Calculated properties

WC run on KAu5 intermetallic (P6/mmm) finished: total DOS at the Fermi energy = 0.240 states/eV per atom